Within DD-RSH-CAM, arsenic at an interstitial site (Asᵢ) in cuprite (copper(I) oxide) (remark: this charge state isn't settled) is found to have a nearest-neighbour distance dNN of As (neighbour: Cu), charge +1 of 2.38 Å, a nearest-neighbour distance dNN of As (neighbour: Cu), charge 0 of 2.30 Å and a nearest-neighbour distance dNN of As (neighbour: O), charge -1 of 1.82 Å.